First-principles data

gaseous Zr(OMe)3⁻, singlet, anion of: trimethoxozirconium by ωB97X-D3(BJ) -> zero-point energy 3.326 eV